First-principles data

aminated monoclinic HfO2(001), with 3.8 bridging NH2 and 3.8 bridging OH per nm², reaction [C4H9S]* + HfCl4 → Cl* + [C4H9S]HfCl3 at a full inhibitor layer of butanethiol (bound by BuSH + NH2* → C4H9S* + NH3; 3.8 per nm²), 1.06 nm² cell by optB88-vdW//r²SCAN+rVV10 (remark: not checked against measurements; in the adsorbed product the ligand only bridges to the surface; the slab has a lower form) → E(adsorbed products) − E(separated reactants) 0.18 eV